Calculated properties

compound & symmetry & system & method & remark & result \\
\hline
HfSiO4 & I41/amd & F on O's site next to N on O's site, charge 0, atom: F with 1 Si at 1.72 Å and 2 Hf at 2.20 to 2.60 Å, part of the defect & HSE06 ΔSCF on r2SCAN geometries & such values missed their lab check, which had only other elements & F 1s core-level shift with respect to F_O in the +1 charge state -0.96 eV \\
clean (0001) surface of ruthenium & - & band of the up-and-down vibration of H bonded to three Ru (one mode per cell) at the reacting site before the step C5H5* + H* → CpH (earlier: CpH dissociates at a bond to H), 1.0 nm² supercell & DFT-PBEsol & such values missed their lab check in r2SCAN+rVV10 & ν̃_harm 1155 1/cm \\
B-N bond hydrolysis of B(OH)2-NHBH2 (BN cluster model) in water & - & pure water, 3 explicit water molecules added, via the associative pathway & ωB97M-V/C-PCM//B3LYP-D4 & this method missed its lab check; in ωB97M-V/SMD it lies below a neighboring minimum, so is no barrier from that side & ΔG(separated reactants → B-N cleavage TS3) at 25 °C 69.8 kJ mol⁻¹ \\
amorphous phase of In-Ga-Zn-O with 5:1:6 cation stoichiometry & - & In atom (bonded to 5 O; 2.41 Å from the defect) at interstitial H (charge +1; as a hydroxyl; nearest metals In at 2.4 Å, Zn at 2.5 Å, In at 2.6 Å, In at 2.7 Å and In at 3.0 Å) & DFT-r2SCAN & not checked against measurements; a learned potential made the glass; without the cell's charged background, about 0.2 eV higher per unit of positive charge; with the core hole its sign may differ & initial-state In 1s binding energy relative to the average for indium in the defect-free film 0.41 eV; initial-state In 1s core-level binding energy shift relative to the same atom in the defect-free structure 0.33 eV \\
reaction NiCp(NO)* → Ni(NO)* + (Cp)* on Si-terminated NiSi2(111) precovered with 5.2 I per nm² & - & 1.15 nm² surface supercell & harmonic transition-state theory on RPBE//rev-vdW-DF2 & may be too fast, as any rise to the separated fragments isn't counted & base-10 logarithm of the reaction probability per incident gas molecule at 300 °C, if not blocked by the layer -23.3 \\
perovskite SrTiO3 with 1 Zn for Ti and 2 La for Sr in 8 formula units & - & lowest arrangement found, stress-free, space group P1, pseudocubic axes a ≤ b ≤ c & DFT (LDA) & the same calculation in r2SCAN+rVV10 missed its lab check; the cell is polar, so this may be a frozen ferroelectric's response; omits the quantum motion that keeps real SrTiO3 non-polar & soft-mode dielectric strength normalised to the sum over all polar phonons (E ∥ a) 0.19 \\
[TeO(H2PO4)2(OH)3]⁻ dissolved in water & - & octahedral, singlet, ligand bound by 2 phosphoryl O, protonated at phosphoryl O ×4; ligand, in any protonation state: phosphate & ωB97M-V/SMD//B3LYP-D4 with no outer waters & - & lowest Wiberg bond order from Te to the ligand's phosphoryl O 0.42; largest Te–O(phosphoryl) Wiberg bond index of the ligand 0.45; Wiberg bond order between Te and the oxo ligand 0.82; smallest Te–O(hydroxide) Wiberg bond index (WBI) 0.62; Te–OH Wiberg bond order (highest value) 0.66 \\
interstitially incorporated Ga in amorphous LaAlO3 & - & charge state 0, averaged over the lowest-energy site in each cell & HSE06 on r2SCAN geometries & not checked against measurements; a learned potential made the glass; charge or spin leaves the guest in some cells & E_sol (ref. free Ga atom) -0.26 eV \\
O3 adsorbed on Ir(211) precovered with 1.6 acac per nm² & - & 1.82 nm² cell, acac: acetylacetonate & rev-vdW-DF2 & includes a transfer of charge that depends on the cell, and is probably overstated; an adsorbed state may be short-lived; only a state on top of the layer, and a chemisorbed one may have been missed; it may split as it lands; the layer has a lower arrangement that the search missed; the search may have missed a lower arrangement of the layer & longest intra-adsorbate O-O bond length 1.33 Å \\
amorphous Ga-Zn oxide (Ga:Zn = 5:1) & - & O atom (bonded to 3 Ga; 3.26 Å from the defect) at interstitial H (charge -1; as a hydroxyl; nearest metals Ga at 2.4 Å, Ga at 2.6 Å, Zn at 2.6 Å, Ga at 2.7 Å and Zn at 2.9 Å) & DFT-r2SCAN & not checked against measurements; a learned potential made the glass; metals trap two of the electrons; includes a lasting rearrangement of the glass; without the cell's charged background, about 0.2 eV higher per unit of positive charge; with the core hole its sign may differ & initial-state O 1s binding energy relative to the average for oxygen in the defect-free film -0.17 eV; initial-state O 1s core-level binding energy shift relative to the same atom in the defect-free structure 0.11 eV \\
o-HfO2 & Pca21 & Sc-for-Hf substitution complexed with a N-for-O substitution, ground-state structure at each charge state q & DD-r2SCAN & the supercell may bias an open shell's anisotropy; not checked against measurements & algebraically smallest eigenvalue of Pij, the elastic dipole tensor, in the +1 charge state with EF at the valence-band edge (positive if the crystal expands) 0.0 eV; intermediate principal value of the elastic dipole tensor (positive = expansive) for charge state +1, Fermi level at the VBM 6.5 eV; highest elastic dipole principal value for the defect with charge +1, Fermi level at the top of the valence band (expansion positive) 12.9 eV \\
bare Al(111) & - & ordered monolayer of the alkyne C10H18 (R-C≡CH → RCC* + ½ H2, R = octyl), 3.63 molecules per nm², 1 per cell & r2SCAN+rVV10 on rev-vdW-DF2 geometries & not checked against measurements & WF of the uncoated surface 4.17 eV \\
wurtzite AlN alloyed with Ga and Lu at 8.33% and 8.33% of the cation sites, respectively & - & zero stress, one Al40Ga4Lu4N48 SQS supercell, coherent switching path through the planar layered-hexagonal structure & r2SCAN+rVV10 & - & volume per cation site at the transition state 20.63 Å³; saddle-point c/a ratio 1.284; calculated energy band gap (at the transition state) 3.3 eV \\
B-Ta2O5 & - & Pd-for-Ta substitution & DD-RSH-CAM & a charge may not be stable; a further charge may be stable & lowest stable charge state -5 e \\
freestanding anatase-phase (I41/amd) TiO2 nanosheet with (101) faces and 6 cation layers & - & 2×1 cell, bare, 1 Be_Ti + 1 V_O per 39 Å² cell, dopants in the second cation layer & one-shot HSE06 on r2SCAN+rVV10 orbitals and geometries & not checked against measurements; one-shot gaps come out too wide in this compound; the k-mesh can miss a band edge & surface electron affinity on the side of the slab closer to the dopants 4.77 eV; EEA at the face opposite the dopant side 4.20 eV; calculated energy band gap (counting any surface states) 3.9 eV \\
aqueous Ge-O scission with OH⁻ as the etching species (Ge(OH)3-OGe(OH)3 cluster for GeO2) & - & 2 additional explicit water molecules, 1 M etchant, associative mechanism & ωB97M-V/SMD//B3LYP-D4 & this method missed its lab check & reactant-complex free energy at 25 °C, referenced to the free reactants -34.4 kJ mol⁻¹; first transition-state free energy with respect to infinitely separated reactants (germanium–oxygen bond formation and hydrogen transfer, 25 °C) -17.6 kJ mol⁻¹; relative Gibbs energy of the intermediate adduct (25 °C, separated reactants taken as zero) -44.2 kJ mol⁻¹; ΔG‡(TS2) with respect to the separated reactants for Ge–O bond scission at 25 °C -11.0 kJ mol⁻¹; Gibbs free energy of the product complex relative to the separated reactants at 25 °C -28.3 kJ mol⁻¹ \\
α-cristobalite SiO2(101) with 4.9 single silanols per nm² & - & band of the O-H stretch of OH bonded to Si (one mode per cell) at the reacting site before the step B-O-H* + HfCl4 → B-O-HfCl3* + HCl (earlier: BCl3 binds at O-H and loses Cl as HCl, then H2O replaces the grafted group's Cl with OH, releasing HCl (twice)), 1.6 nm² cell & r2SCAN+rVV10 & - & mean bond length ⟨r⟩ of the stretching bonds 0.965 Å; Cartesian interatomic force constant along the bond 48.8 eV/Å² \\
MgF2 bulk & P42/mnm & etch reaction MgF2(s) + N2H4(g) → MgF2(N2H4)(g) & rev-vdW-DF2//r2SCAN+rVV10 & only r2SCAN+rVV10 has a lab check's verdict & net reaction energy per atom removed 2.55 eV \\
amorphous ZrF4 & - & reaction Zr* + 4 F* + 4 CH4(g) → Zr vacancy + Zr(CH3)4(g) + 4 HF(g) at a top Zr atom (originally bonded to 6 F), 1.39 nm² cell & HSE06-D3(BJ)//r2SCAN+rVV10 & r2SCAN+rVV10 missed its lab check on which materials etch; one site of one small amorphous model & net reaction energy per atom removed 12.25 eV \\
Mg-for-W substitution in amorphous Ru46W28N26 & - & avg. over sites & PBEsol on r2SCAN geometries & not checked against measurements; a learned potential made the glass; only 2 sites gave a value; sites were chosen for an easy hop of the host's atom & vacancy binding energy, Eb, with a neighbouring W vacancy (positive if attractive) -0.26 eV; migration barrier into a neighboring W vacancy 0.25 eV; activation energy of the vacancy hop relative to that of W itself (difference in barriers minus vacancy binding) -0.78 eV \\
one additional Ir atom in an amorphous SiO2 network carrying one OH group per six Si atoms & - & charge state +3, averaged over the lowest-energy site in each cell & DFT-r2SCAN & this method missed its lab check; the glass is a bond-switching model & NN distance around Ir 2.05 Å \\
aqueous [Cu(NH3)4(H2O)]³⁺ ion & - & five-coordinate square pyramid, singlet state & ωB97M-V/SMD//B3LYP-D4 with no outer waters & - & orbital energy of the HOMO -12.218 eV; E_LUMO (possibly a diffuse state) -3.229 eV; ΔE_solv (continuum model) -1935.4 kJ mol⁻¹; electric dipole moment with respect to the center of mass 2.29 D \\
a-InZnO (In:Zn = 1:3) & - & Zn atom (with a share of the trapped electrons; neighbours O at 1.94 and 2.10 Å; H at 1.89 Å; nearest metal Zn at 2.47 Å; 1.53 Å from the defect) at an O vacancy holding one H (charge -1; as H on metal; the missing O was bonded to 1 In and 3 Zn; nearest metals Zn at 1.5 Å, Zn at 1.9 Å, In at 2.2 Å, Zn at 2.7 Å and Zn at 2.9 Å) & HSE06 on r2SCAN geometries & such values missed their lab check; a learned potential made the glass; it may ionize in a larger cell; metals trap two of the electrons, and in HSE06 such forms are almost never as stable as charge +1 & ⁶⁷Zn quadrupole coupling constant (C_Q) -25.7 MHz; quadrupole asymmetry parameter η 0.60 \\
ferroelectric LiNbO3 & R3c & Fe on Li's site, in the growth that favours it most, with chemical potentials relative to the elements of 0 eV for Fe and -2.33 eV for Li & r2SCAN with HSE06 band edges & a lower state may be missing; not checked against measurements & formation energy E_f of the defect with charge +5 for a Fermi level at the top of the valence band -10.49 eV \\